Calculated properties

| crystal | symmetry | system | theory | substitution energy E_sub [eV] |
|---|---|---|---|---|
| magnesium yttrium palladium phosphide MgYPd5P2 | P4/mmm, tetragonal | Co atom occupying a Pd lattice site (14-fold site), 1 in 20 | r2SCAN+rVV10 | 1.5 |